Simulation summary

With r2SCAN+U, we obtain for Rb3CuMn2Cl9 (C2/m) a density-of-states mass of conduction electrons of 0.88 m0, an effective density of states for electrons at room temperature of 2.1e+19 cm⁻³, a CB1–CB2 separation within the CBM spin channel of 3.55 eV, an effective mass of holes of 1.6 m0, an effective hole mass for density of states calculations of 3.5 m0 and a hole effective density of states (Nv) at room temperature of 1.6e+20 cm⁻³.

With DFT-r2SCAN, we obtain for VMo5Cr4 (P4/mmm) a shortest Mo–Cr bond length of 2.61 angstrom and a shortest V–Mo bond length of 2.63 angstrom.